crystal	symmetry	functional	mean atoms-in-molecules (AIM) basin volume for Pd [Å³]	mean atoms-in-molecules (AIM) basin volume for V [Å³]	mean atoms-in-molecules (AIM) basin volume for O [Å³]
Pd2VO6	P42/mnm	r2SCAN	10.8	6.7	10.8